Calculated properties

HSE06 hybrid DFT gives cubic CdS [F$\bar{4}$3m] a calculated smallest direct gap of 2.11 eV and a bandgap calculated with spin–orbit coupling (SOC) of 2.08 eV. When it is measured, the band gap is 2.4 eV (sphalerite) and the band gap is 2.42 eV (sphalerite, 298 K).
HSEsol predicts that Ti$_{3}$GeO$_{8}$ [P2/m] has a formation enthalpy of -2.91 eV per atom.
r2SCAN meta-GGA gives AlGa$_{4}$Fe [I4/mcm] a compression modulus of 88 GPa.
HSE06 hybrid DFT gives Mg2HfS4 [Pnma] a calculated E$_{gap}$ of 3.41 eV.
r2SCAN+rVV10 gives Th$_{3}$BSe$_{2}$ [C2/m] a compression modulus of 100 GPa.
r2SCAN meta-GGA predicts that TiCoSi [P-62m] has a total magnetic moment per atom of 0.00 μB per atom.
a fit to the RPA's screening (on r2SCAN's bands) gives WLaN$_{3}$ [R3c] a screening parameter of 1.46 Å⁻¹.
r2SCAN+rVV10 predicts that K2ZnTe2 [Ibam] has a V/N of 34.7 A^3/atom.
HSE06 hybrid DFT gives CuTbTe$_{2}$ [P3m1] (remark: 4f levels left out) a calculated E$_{gap}$ of 1.08 eV.
r2SCAN+rVV10 predicts that ZnMgGe [P4/nmm] has a formation enthalpy of -0.12 eV per atom.
r2SCAN meta-GGA predicts that InCo$_{2}$Tb$_{2}$(010) surface [Cmmm] has a surface formation energy of 1.12 J/m^2.
r2SCAN with the RPA's correction predicts that a neutral O vacancy in Ba3(AsO4)2 [R-3m] has a RPA-corrected E$_{f}$(V_O) of 3.22 eV.
DFT (PBEsol) predicts that Zr2O [P312] has a total magnetic moment per atom of 0.00 μB per atom.
r2SCAN meta-GGA gives Sr3CaTi4O12 [C2] a formation enthalpy of -3.44 eV per atom.
HSE06 hybrid DFT gives Zn$_{3}$TeSe$_{2}$ [Cc] a calculated smallest direct gap of 2.27 eV.
r2SCAN meta-GGA gives SnAg$_{2}$CaSe$_{4}$ [I$\bar{4}$] a lowest antisite pair formation energy of 0.16 eV.
r2SCAN meta-GGA predicts that CrVC [P2$_{1}$2$_{1}$2] has a V/N of 10.2 A^3/atom.
r2SCAN+rVV10 predicts that zircon-type ScAsO$_{4}$ has a compression modulus of 168 GPa.
r2SCAN meta-GGA predicts that Sc$_{2}$SbS [R$\bar{3}$m] has a formation enthalpy of -1.55 eV per atom.
r2SCAN meta-GGA gives kesterite ZnAg$_{2}$SiS$_{4}$ a compression modulus of 68 GPa.
r2SCAN+rVV10 gives FeMn$_{3}$S$_{6}$ [P1] a compression modulus of 35 GPa.
vdW-DF3-opt2 predicts that the (041) surface of TaTe5 [Cmcm] has a workfunction of 4.53 eV.
r2SCAN+rVV10 gives Sc7AsS5 [Cmcm] (remark: the magnetic order is undecided) a largest site-resolved magnetic moment of 0.10 Bohr magnetons, a saturation magnetization of 0.03 T and an absolute value of the spin polarization at E$_{F}$ of 1 %.
rev-vdW-DF2 predicts that Ga$_{2}$HgTe$_{2}$ [R$\bar{3}$m] has a total magnetic moment per atom of 0.00 μB per atom.
r2SCAN meta-GGA predicts that Ir2GaGe2 [P-3m1] has a V/N of 16.0 A^3/atom.
r2SCAN+rVV10 predicts that ZnLiCl$_{3}$ [C2/m] has a V/N of 22.7 A^3/atom.
HSE06 hybrid DFT gives HgMg$_{2}$S$_{3}$ [Fdd2] a calculated smallest direct gap of 2.79 eV and a bandgap calculated with spin–orbit coupling (SOC) of 2.78 eV.
HSEsol gives Cd$_{8}$Hg$_{15}$Mg$_{8}$BaS$_{32}$ [I$\bar{4}$] a formation enthalpy of -0.76 eV per atom.
r2SCAN meta-GGA gives CuBS2 [I-42d] a mass density of 4.09 g/cm^3, an energy relative to the most stable decomposition products of -16 meV/atom and an E$_{coh}$ of 4.44 eV per atom.
r2SCAN meta-GGA gives CrAg$_{2}$O$_{2}$ [P$\bar{3}$m1] a shear modulus of 44 GPa and a Young's modulus (Y) of 119 GPa.
r2SCAN meta-GGA gives RhAcSr [Pmmn] a formation enthalpy of -0.48 eV per atom.
HSE06 hybrid DFT predicts that In$_{2}$MgN$_{2}$ [P6$_{3}$/mmc] has a calculated smallest direct gap of 1.15 eV and a bandgap calculated with spin–orbit coupling (SOC) of 1.08 eV.